{"formula": "GaN", "case": "N_i, defect charge 0, Cs point symmetry", "xc": "RPBE at r2SCAN's lattice", "d(N–N) at the defect [Å]": 1.355}
{"formula": "one Ca interstitial in carbon-doped oxide (SiCOH) with one in four bridges being CH2", "case": "Fermi energy at midgap", "xc": "HSE06 on r2SCAN geometries", "remark": "not checked against measurements; the glass is a bond-switching model", "energetically favored charge state [e]": 2}
{"formula": "a free-standing (110) film of 10 cation layers cut from zinc blende (F-43m) AlN", "case": "indexed on a 4.4 × 4.4 × 4.4 Å cell, bare", "xc": "r2SCAN+rVV10", "remark": "not checked against measurements", "surface energy (mean of both faces) [J/m²]": 2.75, "ΔE vs. bulk WZ (P63mc) [meV per cation]": 509.4, "energy of the crystal that it was cut from relative to the bulk wurtzite (P63mc) phase [meV per cation]": 47.6, "magnitude of the vacuum potential step across the slab [eV]": 0.00}
{"formula": "CH3CO* dissociation to CH3C* + O* at the (0001) surface of ruthenium", "xc": "rev-vdW-DF2", "breaking C-O bond distance at the TS [Å]": 1.84, "transition-state imaginary-mode wavenumber with immobile slab atoms, sign dropped [cm-1]": 519, "Bader charge on the adsorbate in the transition state (net) [e]": -0.86, "ZPE correction to Ea,fwd [eV]": -0.06}